Simulation summary

crystal & space group & functional & result \\
\hline
Mn3IrSi & P213 & r²SCAN & manganese 3d occupation number per atom 5.6; E_F-referenced center of mass of the occupied Mn 3d partial DOS -3.20 eV; iridium 5d occupation number per atom 8.2; E_F-referenced center of mass of the occupied Ir 5d partial DOS -3.85 eV; silicon 3p occupation number per atom 3.3; E_F-referenced center of mass of the occupied Si 3p partial DOS -4.73 eV \\
Hf2FeCo & P4/mmm & r²SCAN & hafnium 5d occupation number per atom 3.1; E_F-referenced center of mass of the occupied Hf 5d partial DOS -2.40 eV; iron 3d occupation number per atom 6.9; E_F-referenced center of mass of the occupied Fe 3d partial DOS -1.52 eV; cobalt 3d occupation number per atom 7.8; E_F-referenced center of mass of the occupied Co 3d partial DOS -2.31 eV \\
monoclinic Ra2AlH7 & C2/c, no. 15 & r²SCAN & aluminum 3p occupation number per atom 2.2; Al 3p-band center vs. VBM (occupied states) -2.54 eV; hydrogen 1s occupation number per atom 1.4; H 1s-band center vs. VBM (occupied states) -1.70 eV \\
LaAg2SbSe4 & Imma & r2SCAN+rVV10 & silver 4d occupation number per atom 9.9; Ag 4d-band center vs. VBM (occupied states) -3.64 eV; lanthanum 5d occupation number per atom 1.8; lanthanum 4f occupation number per atom 0.2; La 4f-band center vs. VBM (occupied states) -1.69 eV; antimony 5s occupation number per atom 1.9 \\
monoclinic Rb3CePa2Te6 & C2/m, no. 12 & r2SCAN+rVV10 & rubidium 4p occupation number per atom 6.0; E_F-referenced center of mass of the occupied Rb 4p partial DOS -12.68 eV; cerium 5d occupation number per atom 1.8; cerium 4f occupation number per atom 1.3; E_F-referenced center of mass of the occupied Ce 4f partial DOS -0.67 eV; protactinium 6d occupation number per atom 2.4 \\
tetragonal SrMgIr2Si & P4/nmm, no. 129 & r²SCAN & iridium 5d occupation number per atom 8.5; E_F-referenced center of mass of the occupied Ir 5d partial DOS -2.54 eV; silicon 3p occupation number per atom 2.9; E_F-referenced center of mass of the occupied Si 3p partial DOS -4.15 eV \\
trigonal PdCrIrO6 & P-31c, no. 163 & r²SCAN & oxygen 2p occupation number per atom 4.8; E_F-referenced center of mass of the occupied O 2p partial DOS -4.54 eV \\
orthorhombic AgIn3Ga & Cmce, no. 64 & r²SCAN & silver 4d occupation number per atom 9.8; E_F-referenced center of mass of the occupied Ag 4d partial DOS -5.42 eV; indium 5s occupation number per atom 1.3; E_F-referenced center of mass of the occupied In 5s partial DOS -4.82 eV; indium 5p occupation number per atom 1.8; E_F-referenced center of mass of the occupied In 5p partial DOS -3.59 eV \\
tetragonal Nb2NiIr & P4/mmm, no. 123 & r²SCAN & niobium 4d occupation number per atom 4.3; E_F-referenced center of mass of the occupied Nb 4d partial DOS -2.57 eV; nickel 3d occupation number per atom 8.8; E_F-referenced center of mass of the occupied Ni 3d partial DOS -2.01 eV; iridium 5d occupation number per atom 7.9; E_F-referenced center of mass of the occupied Ir 5d partial DOS -3.41 eV \\
BaRhRuO6 & P312 & r²SCAN & barium 5p occupation number per atom 5.9; Ba 5p-band center vs. VBM (occupied states) -11.42 eV; rhodium 4d occupation number per atom 6.8; Rh 4d-band center vs. VBM (occupied states) -3.84 eV; ruthenium 4d occupation number per atom 5.5; Ru 4d-band center vs. VBM (occupied states) -4.74 eV \\
triclinic Mn3Se2S2 & P-1, no. 2 & r²SCAN & manganese 3d occupation number per atom 5.3; E_F-referenced center of mass of the occupied Mn 3d partial DOS -3.28 eV; selenium 4p occupation number per atom 4.8; E_F-referenced center of mass of the occupied Se 4p partial DOS -3.13 eV; sulfur 3p occupation number per atom 4.9; E_F-referenced center of mass of the occupied S 3p partial DOS -3.42 eV \\
Pd8Ga2Ge & C2/m & r²SCAN & palladium 4d occupation number per atom 9.3; E_F-referenced center of mass of the occupied Pd 4d partial DOS -2.83 eV; gallium 4s occupation number per atom 1.2; E_F-referenced center of mass of the occupied Ga 4s partial DOS -7.10 eV; gallium 4p occupation number per atom 2.0; E_F-referenced center of mass of the occupied Ga 4p partial DOS -3.82 eV \\
monoclinic Y2Cu & C2/m, no. 12 & r²SCAN & yttrium 4d occupation number per atom 2.1; E_F-referenced center of mass of the occupied Y 4d partial DOS -1.39 eV; copper 3d occupation number per atom 9.7; E_F-referenced center of mass of the occupied Cu 3d partial DOS -3.39 eV \\
monoclinic Zr2Mn4Al3C3 & C2/c, no. 15 & r²SCAN & zirconium 4d occupation number per atom 3.1; E_F-referenced center of mass of the occupied Zr 4d partial DOS -2.79 eV; manganese 3d occupation number per atom 5.7; E_F-referenced center of mass of the occupied Mn 3d partial DOS -2.58 eV; aluminum 3p occupation number per atom 2.5; E_F-referenced center of mass of the occupied Al 3p partial DOS -3.50 eV \\
triclinic C11H19N3O6 & P-1, no. 2 & r2SCAN+rVV10 & carbon 2p occupation number per atom 2.7; C 2p-band center vs. VBM (occupied states) -4.97 eV; hydrogen 1s occupation number per atom 0.6; H 1s-band center vs. VBM (occupied states) -5.71 eV; oxygen 2p occupation number per atom 4.8; O 2p-band center vs. VBM (occupied states) -2.72 eV \\
triclinic BaCr2(P2O7)2 & P-1, no. 2 & r2SCAN+U & oxygen 2p occupation number per atom 5.0; O 2p-band center vs. VBM (occupied states) -3.60 eV \\
Sc4AsS4 & I4/m & r²SCAN & scandium 3d occupation number per atom 1.8; arsenic 4s occupation number per atom 1.6; E_F-referenced center of mass of the occupied As 4s partial DOS -10.65 eV; arsenic 4p occupation number per atom 4.0; E_F-referenced center of mass of the occupied As 4p partial DOS -2.25 eV; sulfur 3p occupation number per atom 4.8 \\
tetragonal Ca2Pd3ZnSn4 & P-4m2, no. 115 & r²SCAN & palladium 4d occupation number per atom 9.4; E_F-referenced center of mass of the occupied Pd 4d partial DOS -3.36 eV; zinc 3d occupation number per atom 10; E_F-referenced center of mass of the occupied Zn 3d partial DOS -7.52 eV; tin 5s occupation number per atom 1.5; E_F-referenced center of mass of the occupied Sn 5s partial DOS -7.60 eV \\
orthorhombic AmOS & Cmce, no. 64 & r²SCAN & sulfur 3p occupation number per atom 4.2; S 3p-band center vs. VBM (occupied states) -3.68 eV \\
monoclinic EuBiO2(NO3) & Cm, no. 8 & r²SCAN & europium 5d occupation number per atom 0.8; E_F-referenced center of mass of the occupied Eu 5d partial DOS -5.51 eV; europium 4f occupation number per atom 6.7; E_F-referenced center of mass of the occupied Eu 4f partial DOS -0.41 eV; bismuth 6s occupation number per atom 1.6; E_F-referenced center of mass of the occupied Bi 6s partial DOS -10.54 eV \\
LaCo2SnN & Cmcm & r²SCAN & lanthanum 5d occupation number per atom 2.0; E_F-referenced center of mass of the occupied La 5d partial DOS -2.93 eV; lanthanum 4f occupation number per atom 0.2; E_F-referenced center of mass of the occupied La 4f partial DOS -2.14 eV; cobalt 3d occupation number per atom 7.7; E_F-referenced center of mass of the occupied Co 3d partial DOS -2.25 eV \\
orthorhombic Cu3Au & Pmmn, no. 59 & r²SCAN & copper 3d occupation number per atom 9.8; E_F-referenced center of mass of the occupied Cu 3d partial DOS -2.71 eV; gold 5d occupation number per atom 9.7; E_F-referenced center of mass of the occupied Au 5d partial DOS -5.15 eV \\
tetragonal SrNiIn3 & I4mm, no. 107 & r²SCAN & nickel 3d occupation number per atom 9.0; E_F-referenced center of mass of the occupied Ni 3d partial DOS -1.47 eV; indium 5s occupation number per atom 1.3; E_F-referenced center of mass of the occupied In 5s partial DOS -5.37 eV; indium 5p occupation number per atom 2.3; E_F-referenced center of mass of the occupied In 5p partial DOS -2.54 eV \\
BaRhIn4 & Cmcm & r²SCAN & indium 5p occupation number per atom 2.1; E_F-referenced center of mass of the occupied In 5p partial DOS -2.55 eV \\
monoclinic BiCmO3 & C2/m, no. 12 & r²SCAN & number of electrons in occupied 5f states per curium atom 7.1; ε_5f − E_VBM (Cm, occupied states) -0.94 eV; oxygen 2p occupation number per atom 4.9; O 2p-band center vs. VBM (occupied states) -2.84 eV \\
orthorhombic TlMnUS3 & Cmcm, no. 63 & r²SCAN & uranium 5f occupation number per atom 3.1; E_F-referenced center of mass of the occupied U 5f partial DOS -0.65 eV; sulfur 3p occupation number per atom 4.6; E_F-referenced center of mass of the occupied S 3p partial DOS -3.83 eV \\
monoclinic CuIrS2 & P2/m, no. 10 & r²SCAN & copper 3d occupation number per atom 9.7; Cu 3d-band center vs. VBM (occupied states) -2.65 eV; iridium 5d occupation number per atom 7.6; Ir 5d-band center vs. VBM (occupied states) -3.39 eV; sulfur 3p occupation number per atom 4.5; S 3p-band center vs. VBM (occupied states) -5.07 eV \\
tetragonal Ba2Pt3AgSi4 & P-4m2, no. 115 & r²SCAN & barium 5p occupation number per atom 6.0; E_F-referenced center of mass of the occupied Ba 5p partial DOS -12.87 eV; platinum 5d occupation number per atom 9.0; E_F-referenced center of mass of the occupied Pt 5d partial DOS -3.73 eV; silver 4d occupation number per atom 9.7; E_F-referenced center of mass of the occupied Ag 4d partial DOS -5.48 eV \\
rhombohedral ScNbNi2Sn2 & R3m, no. 160 & r²SCAN & scandium 3d occupation number per atom 1.9; Sc 3d-band center vs. VBM (occupied states) -1.78 eV; niobium 4d occupation number per atom 4.3; Nb 4d-band center vs. VBM (occupied states) -2.21 eV; nickel 3d occupation number per atom 8.8; Ni 3d-band center vs. VBM (occupied states) -2.17 eV \\
tetragonal InGe2TaO8 & I-4m2, no. 119 & r²SCAN & indium 5s occupation number per atom 0.5; In 5s-band center vs. VBM (occupied states) -4.91 eV; indium 5p occupation number per atom 0.7; In 5p-band center vs. VBM (occupied states) -3.28 eV; germanium 4s occupation number per atom 0.5; Ge 4s-band center vs. VBM (occupied states) -6.93 eV \\
pyrochlore AgSbO3 & - & r²SCAN & oxygen 2p occupation number per atom 5.1; O 2p-band center vs. VBM (occupied states) -3.14 eV \\
Pa4AmO10 & R-3m & r²SCAN & protactinium 6d occupation number per atom 1.4; E_F-referenced center of mass of the occupied Pa 6d partial DOS -6.95 eV; protactinium 5f occupation number per atom 1.6; E_F-referenced center of mass of the occupied Pa 5f partial DOS -3.57 eV; americium 6d occupation number per atom 1.1; E_F-referenced center of mass of the occupied Am 6d partial DOS -5.86 eV \\